Calculated properties

optB88-vdW predicts that Cd4HgSeTe4 in No. 44 has a theoretical E_g of 0.15 eV.